First-principles data

crystal & symmetry & theory & result \\
\hline
HfTeSe4 & C2/m & r2SCAN+rVV10 & pressure derivative of the band gap -71.4 meV/GPa; computed band gap volume deformation potential 1.83 eV; computed direct-gap volume deformation potential aV 1.83 eV; incompressibility K 25.7 GPa \\
Ir3Co2V4 & C2/m & r²SCAN & V 3d partial density of states at the Fermi level per eV per V atom 1.00; Co 3d partial density of states at the Fermi level per eV per Co atom 0.73; Ir 5d partial density of states at the Fermi level per eV per Ir atom 0.39 \\
La3Ag4Si2 & C2/m & r²SCAN & C46 -5.2 GPa \\
InPt4Nd & F-43m & r²SCAN & C11 224 GPa; C12 143 GPa; C44 65.0 GPa \\